Computed values

Crystal & Symmetry & Method & Volume [Å³/atom] \\
\hline
As$_2$OSi$_2$ & No. 36 & MACE-MPA-0 (machine-learned potential) & 21 \\